At the transition-state theory on rev-vdW-DF2//r²SCAN+rVV10 level, the reaction OH* + BuPO3H2 → O2P(OH)Bu* + H2O (BuPO3H2 = butylphosphonic acid) on methylated amorphous SiO2 as a model for SiOCH, with 2.8 Si–CH3 nm⁻² and 1.4 OH nm⁻² (1.45 nm² supercell, gas pressure 10 Pa) (remark: not checked against measurements; one patch of a glass that a learned potential made; the slab may have a lower form) shows an Arrhenius-form activation energy for release of the gaseous product from the surface at 250 °C of 0.34 eV and a lg(k_des/s⁻¹) for gaseous product desorption, T = 250 °C of 11.9.